DFT results

1. RhCl(CO)2 adsorbed on Al/Rh-terminated RhAl(110) precovered with 3.0 CH3CH(CH2)CH3 per nm², 1.01 nm² cell: rev-vdW-DF2 (remark: this method missed its lab check on clean surfaces) ΔE_ads (negative for stable adsorption) -3.17 eV
2. (CH3)3CNH2 adsorbed on a (111) rhodium surface already carrying 1.9 ethylcyclopentadienyl ligands per square nanometer, 1.57 nm² cell: optB88-vdW//rev-vdW-DF2 (remark: the same calculation in rev-vdW-DF2 missed its lab check on clean surfaces) ΔE_ads (negative for stable adsorption) -1.30 eV
3. CH3C(CH2)CH3 adsorbate on Al/Cu-terminated η2-CuAl(001) slab (axes b < c < a): rev-vdW-DF2 (remark: this method missed its lab check) ΔE_ads (negative for stable adsorption) -1.13 eV, formation energy ΔEf with respect to gaseous CH4 and H2 2.16 eV
4. NH3 adsorbed on Al/Co-terminated CoAl(110) precovered with 6.6 AlCl per nm², 0.91 nm² cell: optB88-vdW//rev-vdW-DF2 (remark: the same calculation in rev-vdW-DF2 missed its lab check on clean surfaces) ΔE_ads (negative for stable adsorption) -0.86 eV, E_ads − E_ads(clean surface), positive if weaker 0.06 eV
5. HNMe2 adsorbed on bare monoclinic WO3(001), coverage 0.92 per nm², intact: RPBE-D3//r2SCAN+rVV10 binding energy to the surface (negative if bound) -1.31 eV
6. CH3 adsorbed on Al/Ni-terminated NiAl(110) precovered with 2.4 dmap per nm², 1.64 nm² cell, dmap: 1-dimethylamino-2-propoxide: r2SCAN+rVV10//rev-vdW-DF2 (remark: the same calculation in rev-vdW-DF2 missed its lab check on clean surfaces; the layer rearranges into a lower form than its reference) ΔE_ads (negative for stable adsorption) -1.58 eV
7. (CH3)2NNH2 adsorbed on Ru(0001) precovered with 2.9 PF3 per nm², 1.02 nm² cell: r2SCAN+rVV10//rev-vdW-DF2 (remark: the same calculation in rev-vdW-DF2 missed its lab check on clean surfaces) ΔE_ads (negative for stable adsorption) -2.35 eV, E_ads − E_ads(clean surface), positive if weaker -0.28 eV
8. Hf(NEtMe)4 adsorbed on bare rutile SnO2(110), coverage 0.58 per nm², intact: RPBE-D3//r2SCAN+rVV10 (remark: not checked against measurements; partly dissociated, with a bond stretched by over 18%; depends on the slab's thickness; at best metastable, as a reacted form is lower in r2SCAN+rVV10) binding energy to the surface (negative if bound) -2.80 eV
9. RuF5 adsorbed on Ru/Si-terminated CsCl-type RuSi(110) precovered with 7.2 CH3 per nm², 0.97 nm² cell: optB88-vdW//rev-vdW-DF2 (remark: the same calculation in rev-vdW-DF2 missed its lab check on clean surfaces; the surface itself rearranges; the layer rearranges into a higher form than its reference, and a lower one may exist) ΔE_ads (negative for stable adsorption) -2.96 eV
10. BF3/m-ZrO2(-111) adsorption system, fluorinated surface with 18.0 fluorine atoms/nm², coverage 0.75 per nm², intact: rev-vdW-DF2//r2SCAN+rVV10 (remark: not checked against measurements; the surface is metastable, as it has a lower form; a bond of the surface opens) binding energy to the surface (negative if bound) -0.36 eV
11. Zn(C2H5)(acac)(ads) on Pt(111), acac: acetylacetonate: rev-vdW-DF2 (remark: this method missed its lab check; a bond is so stretched that an adsorbate may be little more than its pieces; a pose with a barely broken bond is lower; some starts fell apart, so it may be short-lived) ΔE_ads (negative for stable adsorption) -2.46 eV, formation energy w.r.t. Zn(s) + CH4(g) + H2O(g) + H2(g) 4.51 eV
12. Si2Cl6_ad on the NiSi(111) facet terminated by both Ni and Si and already bearing PF3 at a surface density of 2.6 nm⁻², 1.16 nm² cell: r2SCAN+rVV10//rev-vdW-DF2 (remark: the same calculation in rev-vdW-DF2 missed its lab check on clean surfaces) ΔE_ads (negative for stable adsorption) -0.53 eV, E_ads − E_ads(clean surface), positive if weaker 0.04 eV
13. Si2Cl6 on unpassivated GaAs(110), coverage 0.74 per nm², intact: HSE06-D3//r2SCAN+rVV10 (remark: the same calculation in r2SCAN+rVV10 missed its lab check; at best metastable, as a reacted form is lower in r2SCAN+rVV10) binding energy to the surface (negative if bound) -0.90 eV
14. SiMe3(OMe) adsorbed on Si(111), with one H on each top Si atom, coverage 0.87 per nm², intact: RPA@PBEsol//r2SCAN+rVV10 (remark: not checked against measurements) binding energy to the surface (negative if bound) -0.23 eV
15. SiH2(NEt2)2 adsorbed on Ge(100)-(2×1), with one H on each dimer atom, coverage 0.39 per nm², intact: rev-vdW-DF2//r2SCAN+rVV10 (remark: not checked against measurements) binding energy to the surface (negative if bound) -0.56 eV
16. MoOCl3 adsorbed on CH3-precovered Mo(110) with 7.1 CH3 per nm², 1.12 nm² cell: RPBE//rev-vdW-DF2 (remark: the same calculation in rev-vdW-DF2 missed its lab check on clean surfaces; the layer rearranges into a higher form than its reference, and a lower one may exist) ΔE_ads (negative for stable adsorption) -0.01 eV
17. Zr(NEtMe)4 adsorbed on a free monolayer of MoS2, with one top S in 16 missing, coverage 0.72 per nm², intact: RPBE-D3//r2SCAN+rVV10 (remark: not checked against measurements; the gap nearly closes, so it's sensitive to the cell and method) binding energy to the surface (negative if bound) -1.11 eV
18. RuCp2 adsorbed on GaN(10-10), with one NH2 on each top Ga and one H on each top N, coverage 1.01 per nm², intact: rev-vdW-DF2//r2SCAN+rVV10 (remark: not checked against measurements) binding energy to the surface (negative if bound) -0.48 eV
19. SiH3Cl adsorbed on Si-terminated C54-TiSi2(111) precovered with 3.9 (Cp) per nm², 1.82 nm² cell: RPBE//rev-vdW-DF2 (remark: the same calculation in rev-vdW-DF2 missed its lab check on clean surfaces; the layer has a lower arrangement that the search missed) ΔE_ads (negative for stable adsorption) 0.21 eV
20. adsorbed NO on θ-phase TaN(0001) with every next-layer N site taken by NH, coverage 1.12 per nm², intact: rev-vdW-DF2 (remark: not checked against measurements; an idealized termination; a bond of the surface opens) binding energy to the surface (negative if bound) -0.60 eV
21. F* on Ir(211) with 12.8 pre-adsorbed F* per nm², 1.09 nm² cell: rev-vdW-DF2 (remark: this method missed its lab check on clean surfaces) ΔE_ads (negative for stable adsorption) -3.45 eV, E_ads − E_ads(clean surface), positive if weaker 0.81 eV
22. adsorbed Ni(CO)4 on Si-terminated NiSi2(111) carrying 15.6 pre-adsorbed Ni per nm², 1.15 nm² cell: RPBE//rev-vdW-DF2 (remark: the same calculation in rev-vdW-DF2 missed its lab check on clean surfaces; an adsorbed state may be short-lived; it may split as it lands) ΔE_ads (negative for stable adsorption) 0.08 eV
23. aniline adsorbed on AlN(10-10), with one F on each top Al and one H on each top N, coverage 1.08 per nm², intact: RPBE-D3//r2SCAN+rVV10 (remark: not checked against measurements) binding energy to the surface (negative if bound) -0.77 eV
24. CH3CH(CH3)CH3 adsorbed on Al-terminated γ-TiAl(110) precovered with 4.4 Al(CH3) per nm², 1.37 nm² cell: rev-vdW-DF2 (remark: this method missed its lab check on clean surfaces) ΔE_ads (negative for stable adsorption) -0.33 eV, E_ads − E_ads(clean surface), positive if weaker -0.01 eV
25. Co(CO)4_ad on the CoSi(100) facet terminated by both Co and Si and already bearing CH3 at a surface density of 5.1 nm⁻², 1.17 nm² cell: r2SCAN+rVV10//rev-vdW-DF2 (remark: the same calculation in rev-vdW-DF2 missed its lab check on clean surfaces; a pose with a barely broken bond is lower; an adsorbed state may be short-lived; it may split as it lands; the slab's lower magnetic state isn't used) ΔE_ads (negative for stable adsorption) -2.16 eV
26. TaCl5 adsorbed on Si-terminated TaSi2(10-12) precovered with 13.8 H per nm², 1.53 nm² cell: rev-vdW-DF2 (remark: this method missed its lab check on clean surfaces) ΔE_ads (negative for stable adsorption) -0.95 eV
27. B2H6 on unpassivated In0.5Ga0.5As(110), coverage 0.69 per nm², intact: r2SCAN+rVV10 (remark: this method missed its lab check; the alloy is an ordered stand-in) binding energy to the surface (negative if bound) -0.34 eV
28. N2 on anatase TiO2(101) after fluorination to 5.2 terminal and 5.2 bridging F per nm², coverage 0.86 per nm², intact: rev-vdW-DF2//r2SCAN+rVV10 (remark: not checked against measurements) binding energy to the surface (negative if bound) -0.10 eV
29. Si2Cl6 adsorption on fluorinated β-Ga2O3(010) (2.9 F_t and 8.7 F_br per nm²), coverage 0.73 per nm², intact: ωB97M-V//r2SCAN+rVV10 (remark: not checked against measurements; the surface is metastable, as it has a lower form) binding energy to the surface (negative if bound) -0.98 eV
30. ScCp3 adsorbed on Al/Sc-terminated Al3Sc(111) precovered with 3.4 C2H5 per nm², 2.03 nm² cell: rev-vdW-DF2 (remark: this method missed its lab check on clean surfaces; the layer rearranges into a higher form than its reference, and a lower one may exist) ΔE_ads (negative for stable adsorption) -0.89 eV, E_ads − E_ads(clean surface), positive if weaker 0.58 eV
31. SiMe3(NMe2) adsorbed on amorphous Si3N4 with 4.3 F and 4.3 NH per nm², coverage 0.86 per nm², intact: RPBE-D3//r2SCAN+rVV10 (remark: not checked against measurements; one small patch, and a learned potential made the glass; the surface is metastable, as it has a lower form) binding energy to the surface (negative if bound) -0.77 eV
32. Ni(CO)4 adsorbed on Ni-terminated δ-Ni2Si(100) (axes b < a < c) precovered with 2.9 N(CH3)2 per nm², 1.05 nm² cell: r2SCAN+rVV10//rev-vdW-DF2 (remark: the same calculation in rev-vdW-DF2 missed its lab check on clean surfaces; may include the slab's own magnetism; the layer rearranges into a higher form than its reference, and a lower one may exist; an adsorbed state may be short-lived; it may split as it lands) ΔE_ads (negative for stable adsorption) -2.12 eV, E_ads − E_ads(clean surface), positive if weaker 0.09 eV